At the r2SCAN+rVV10 level, the Lu2Si2O7(110)/Si(111) interface shows a d_min (film–substrate) of 1.79 Å.

At the r2SCAN+rVV10 level, the MnPt(110)/RbDyO2(10-14) interface shows a d_min (film–substrate) of 1.94 Å and an interface dipole of 2.99 eV.

At the r2SCAN+rVV10 level, the Pd3Sn(100)/PdP2O6(010) interface, coincidence cell 2 shows a d_min (film–substrate) of 2.30 Å.

At the r2SCAN+rVV10 level, the VB2(10-11)/InGaZnO4(11-20) interface shows a d_min (film–substrate) of 1.42 Å and an interface dipole of 0.624 eV.

At the r2SCAN+rVV10 level, the Mo(100)/RbCaF3(100) interface shows a d_min (film–substrate) of 2.31 Å and an interface dipole of 2.79 eV.

According to r2SCAN+rVV10, the Ni3Ge(110)/In2O3(110) interface has a d_min (film–substrate) of 1.83 Å and an interface dipole of -0.192 eV.

At the r2SCAN+rVV10 level, the PdCu3(110)/CdTe(110) interface shows a d_min (film–substrate) of 2.62 Å and an interface dipole of 0.0853 eV.

According to r2SCAN+rVV10, the TiC(100)/6H SiC(10-10) interface has a d_min (film–substrate) of 1.48 Å and an interface dipole of -0.387 eV.